According to rev-vdW-DF2, the band of the Si-O stretch of OH bonded to Si and Zr (one mode per cell) at the reacting site before the step Zr-O-H* + HfCl4 → Zr-O-HfCl3* + HCl (earlier: ZrCl4 binds at O-H and loses Cl as HCl, then H2O replaces the grafted group's Cl with OH, releasing HCl (three times)) on α-cristobalite SiO2(101) with 4.9 single silanols per nm² (1.6 nm² cell) (remark: such values missed their lab check in r2SCAN+rVV10) has a harmonic wavenumber of 834 cm-1.

At the PBEsol level, the band of the rock of GeH3 bonded to Sn (2 modes per cell) at the reacting site after the step Ge2H6(g) → GeH3* + GeH3* (at the two atoms of one dimer (bare Si and bare Sn)) on otherwise hydrogen-saturated 2×1 silicon (001) surface (2.4 nm² per periodic cell) (remark: the product may have lower forms) shows a harmonic wavenumber (intensity-weighted mean) of 417 cm-1.

At the rev-vdW-DF2 level, the band of the bend of CH bonded to two C and Ru (mixed with the C-C stretch of CH bonded to two C and Ru; the 3rd highest in wavenumber of 4 such; 3 modes per cell) at the reacting site after the step N-H* + Ru(EtCp)(dmpd) → N-Ru(EtCp)* + Hdmpd (dmpd = 2,4-dimethylpentadienyl) on (0001) face of beta-Si₃N₄ carrying 6.0 NH₂ sites and 6.0 NH sites per nm² (1.5 nm² per periodic cell) (remark: such values missed their lab check in r2SCAN+rVV10; the product may have lower forms) shows a harmonic wavenumber (intensity-weighted mean) of 998 cm-1.

At the PBEsol level, the band of the bend of OH bonded to two Hf (the highest in wavenumber of 6 such; one mode per cell) on amorphous HfO2 with 6.7 OH per nm² (1.2 nm² cell) (remark: such values missed their lab check in r2SCAN+rVV10; one small patch, and a learned potential made the glass) shows a harmonic wavenumber of 1293 cm-1.